HSE06 on r²SCAN geometries run on a-InGaZnO4 at a low density of 5.53 g/cm³, In atom (bonded to 6 O; 3.74 Å from the defect) at an O vacancy holding two H (charge 0; as two H on metals; the missing O was bonded to 2 In and 1 Zn; nearest metals In at 2.0 Å, Zn at 2.1 Å, In at 2.1 Å, Zn at 3.6 Å and Zn at 3.6 Å) (remark: such values missed their lab check, which had only other elements; a learned potential made the glass) finished: ¹¹⁵In quadrupole coupling C_Q (eQV_zz/h) = -187 MHz
r²SCAN with semicore states run on amorphous oxide with a metal composition of In:Ga:Zn = 3:1:2, In atom (bonded to 5 O at 2.05 to 2.31 Å), defect-free, quenched sample 1 (remark: such values missed their lab check, which had only other elements; a learned potential made the glass) finished: ¹¹⁵In quadrupole coupling C_Q (eQV_zz/h) = -225 MHz